{"formula": "BaBiSe2F", "sg": "P4/nmm", "xc": "HSE06 with spin-orbit coupling", "calculated band gap [eV]": 0.54}